According to r2SCAN meta-GGA, Y5Si3 (P63/mcm) (-1% uniaxial strain along [0001]) has a mean strain normal to the load axis of 0.155 %.
According to DFT (PBE), Ag7In3 (P3m1) (-1.6% uniaxial strain along [0001]) (remark: doubtful: the k-mesh, or the interpolation on it, may be too coarse) has a mean strain normal to the load axis of 0.575 %.
At the DFT (PBEsol) level, the Sc-Cd-Pb compound Sc4CdPb (P-6m2) (+3% strain applied along the [1-100] axis) shows a mean strain normal to the load axis of -0.976 %.
At the DFT (PBE) level, Sr2TiSnO6 (I4/m) (+2% uniaxial strain along [001]) shows a mean strain normal to the load axis of -0.587 %.
According to DFT (PBE), the Sc-Ni compound ScNi5 (P6/mmm) (-1.6% strain applied along the [0001] axis) has a mean strain normal to the load axis of 0.416 %.
According to DFT (PBEsol), the Hf-Cr-Fe compound HfCrFe2 (P4/mmm) (-3.6% strain applied along the [001] axis) has a mean strain normal to the load axis of 1.295 %.
According to DFT (PBE), the sodium lithium tantalum oxide NaLiTa2O6 (R3) (+0.75% strain applied along the [0001] axis) has a mean strain normal to the load axis of -0.189 %.
According to DFT (PBEsol), Hg2STe (P3m1) (+1% strain applied along the [0001] axis) has a mean strain normal to the load axis of -0.327 %.